When perovskite BaTiO3 with 6 Sr for Ba and 6 Zr for Ti in 8 formula units (one quasi-random cell, stress-free, space group Cc) is calculated with r2SCAN+rVV10 (remark: not checked against measurements), the average Ti–ligand bond length is 1.949 Å, the minimum bond length around Ti is 1.833 Å, the effective coordination number of Ti is 5.3, the maximum displacement d_max of Ti from its ideal site is 0.17 Å and the maximum displacement d_max of O from its ideal site is 0.51 Å.